Simulation summary

Compound, Symmetry, Theory, Formation energy [eV/atom]
SrZn₂, No. 227, PET-OMat-S (machine-learned potential), -0.18
C₂₈H₁₄O₆, No. 14, rVV10, -0.30